Computed values

Cs$_3$InF$_6$ [#139], using the Cs$_3$TlF$_6$ cell parameters
functional: DFT-PBEsol
median energy of the optical transitions: 12.88 eV

In$_2$VF$_6$ [#12]
functional: PBEsol+U
calculated band gap: 0.00 eV

Nb3WFe2 [P4/mmm], no spin
functional: DFT-r2SCAN
density of states within about 0.4 eV of the Fermi level: 0.996 states/eV per atom
energy relative to the ferromagnetic start: 381.7 meV per Fe atom

Pb4SnSe5 [R-3m]
functional: SG4
volume: 27.7 Å³/atom

rocksalt SrO [#225]
functional: DFT-r2SCAN
hole mass (harmonic mean over directions): 0.884 m_e
shear modulus (Hill average): 59.94 GPa
Young's modulus (Hill average): 148.2 GPa
elastic constant C11: 185.0 GPa
elastic constant C12: 47.93 GPa
experiment: shear modulus = 59 GPa (rocksalt), Young's modulus = 146.9 GPa (240 K, Hill average of single-crystal elastic constants), C11 = 160.1 GPa (rock salt, single crystal), C12 = 43.5 GPa (rock salt, single crystal)

Hf$_6$CrSn$_2$ [#189], biaxial ε$_∥$ = +3.6%, (10$\bar{1}$0) plane
functional: r²SCAN+rVV10
reflectance at 589 nm: 49.33 %
refractive index at 589 nm: 3.304
extinction coefficient at 589 nm: 2.749
refractive index at 193 nm: 1.675
extinction coefficient at 193 nm: 2.143

HfCr$_2$C$_2$ [#166], using the HfW$_2$C$_2$ cell parameters
functional: MS-PBEl
calculated band gap: 0.00 eV

NaCdBr$_3$ [#148]
functional: DFT-HSE06
mean electron mass: 0.31 m_e

LaRhAl$_4$Si$_2$ [#123]
functional: DFT-r2SCAN
lattice constant a: 4.255 Å
lattice constant c: 8.013 Å
density: 4.645 g/cm³
mean distance to the nearest neighbour: 2.550 Å

SnPtSSe3 [P3m1], +2.25% shear strain between [0001] and [11-20]
functional: r²SCAN+D3(BJ)
energy relative to the unstrained cell: 0.441 meV/atom
shear stress: 0.274 GPa

Si [#12]
functional: DFT-r2SCAN
lattice constant a: 13.84 Å
lattice constant b: 3.851 Å
lattice constant c: 6.335 Å
density: 2.226 g/cm³
mean distance to the nearest neighbour: 2.340 Å
β of the conventional cell: 96.78 °
experiment: Si (cubic, Fd-3m): density = 2.33 g/cm³ (298 K)

PtAuSe$_2$ [#10]
functional: DFT-r2SCAN
volume: 22.4 Å³/atom